Calculated properties

CHCCH* → CHC* + CH* on Si-terminated IrSi(011) (b < a < c) by rev-vdW-DF2 → d(C–C) at the saddle point for the bond being cleaved 2.02 Å, rigid-slab imaginary frequency at the first-order saddle point, given as a positive number 463 1/cm, net adsorbate charge at the transition state from Bader analysis -1.62 e, ZPE correction to the forward barrier -0.08 eV
the reaction SiF2* → SiF* + F* on Si-terminated MnP-type RhSi(011) (axes b < a < c) by harmonic transition-state theory on rev-vdW-DF2 (remark: this method missed its lab check on barriers) → base-10 logarithm of the forward reaction rate constant in s⁻¹ at 200 °C 7.6, base-10 logarithm of the forward reaction rate constant in s⁻¹ at 300 °C 8.4, base-10 logarithm of the forward reaction rate constant in s⁻¹ at 400 °C 9.1, log10 of the site-normalized backward rate constant in s⁻¹ at unit coverages, 300 °C 9.3, reactive sticking coefficient at 300 °C (log10) 0.0